Calculated properties

* SiCl3F(a) → SiCl2F(a) + Cl(a) on NiSi(111)-Ni/Si: optB88-vdW//rev-vdW-DF2 (remark: the same calculation in rev-vdW-DF2 missed its lab check) forward activation barrier from the adsorbed reactant 0.59 eV, transition-state energy referenced to the vapor-phase reactant 0.09 eV
* TiN (Fm-3m), [010] step on the (100) surface, unreconstructed, one layer high: RPBE on rescaled PBEsol geometries (remark: the same calculation in r2SCAN+rVV10 missed its lab check) line energy of an isolated step (extrapolated from terraces 4.2 to 12.6 Å wide) 179.5 meV/Å
* amorphous InGaZnO4 of low density (5.24 g/cm³), O atom (bonded to 1 In, 1 Ga and 1 Zn; 2.89 Å from the defect) at an O vacancy holding two H (charge 0; as two H on metals; the missing O was bonded to 2 Ga and 2 Zn; nearest metals Ga at 1.8 Å, Zn at 2.1 Å, Ga at 2.7 Å, Zn at 2.7 Å and Zn at 3.6 Å): DFT-r2SCAN (remark: such values missed their lab check; a learned potential made the glass; includes a lasting rearrangement of the glass) ¹⁷O quadrupole coupling C_Q (eQV_zz/h) 3.36 MHz, EFG asymmetry parameter η 0.38
* Si(111) terminated with one H per outermost Si atom, etch step (*Si)SiH2F → *SiH + SiHF(g) (SiHF leaving), 1.15 nm² cell: r2SCAN+rVV10 (remark: this method missed its lab check on desorption) reaction energy including product desorption 2.55 eV